RPBE run on a single Nb adatom at a close-packed step of fcc Co(100) (remark: the adatom is metastable, as it's lower once it enters or rearranges the surface) finished: closest Co contact distance at the base of the step = 2.42 Å, atoms-in-molecules (Bader) charge at the step foot = 0.77 e, magnitude of the Hirshfeld-partitioned spin moment at the step foot = 1.00 Bohr magnetons